Simulation summary

Compound & Symmetry & Case & Method & Remark & Result \\
\hline
AgZn2InS4 & I-42m & - & r²SCAN & - & lowest antisite pair formation energy 0.24 eV \\
Ga2SiSe & I-42d & interstitial O & the study of a defect (r2SCAN, against HSE06's band edges) & - & formation energy of the defect with the Fermi level at mid-gap, under growth conditions that favour it 1.89 eV; formation energy of the interstitial with the Fermi level at midgap, referenced to the pure element -2.65 eV \\
HfSb2 & Pnnm & - & r²SCAN & - & B0 89 GPa \\
ullmannite-type IrSbSe (110) & P2₁3, no. 198 & - & r²SCAN & - & surface energy 1.53 J m-2 \\
YMoO3 & Pnma & neutral O vacancy & r2SCAN+U & - & net magnetic moment of the vacancy supercell relative to the pristine supercell 0.00 Bohr magnetons \\
rhombohedral Eu₇Er₈VTe₁₆ & R3̄m, no. 166 & - & r2SCAN+rVV10 & 4f moments left out; the magnetic order is undecided & highest magnetic moment on any atom 6.91 Bohr magnetons; saturation magnetisation μ_0M_s 0.12 T; magnitude of the spin polarization at the Fermi level 23 %; lowest energy among non-FM spin configurations, referenced to FM -7 meV per magnetic atom \\
Mg3AuGa3 & C2/m & (20-1) surface & r²SCAN & - & electron work function 3.61 eV \\
monoclinic Ag₃SnTe₃ (101) & P2₁/c, no. 14 & - & r2SCAN+rVV10 & perhaps lowered by a distortion & surface energy 0.28 J m-2 \\